Computed values

- V3Mn3Sn2 (space group Pm), +2% uniaxial strain along [010]: PBE (remark: doubtful) total magnetic moment per atom 0.59 Bohr magnetons per atom
- hexagonal cobalt zinc oxide Co3Zn2O8 (space group P6_3mc, no. 186): vdW-DF-C09 total magnetic moment per atom 0.23 Bohr magnetons per atom